formula, symmetry, case, theory, "shortest As–O bond length, q = +5 [Å]", "shortest As–O bond length, q = +3 [Å]", "shortest As–O bond length, q = +2 [Å]", "shortest As–O bond length, q = -1 [Å]", "shortest As–Pb bond length, q = -3 [Å]"
PbZrO3, Pbam, interstitial As, HSE06 hybrid DFT, 1.77, 1.75, 1.80, 2.12, 2.68